a substrate-free film of 7 cation layers cut parallel to (0001) from a wurtzite-type AlN crystal (P63mc) (p(2×2), +P face capped with 3 OH⁻ and −P face with 3 H⁺, 1 Y on Al sites per 33 Å², dopants in the central layers) was studied in r2SCAN+rVV10 (remark: not checked against measurements), where its average ECN of Y equals 4.0, its average nearest-neighbor bond length of Y equals 2.134 Å, its average q_Bader(Y) equals 1.92 e and its mean bond-vector change far from the dopant atoms equals 0.02 Å.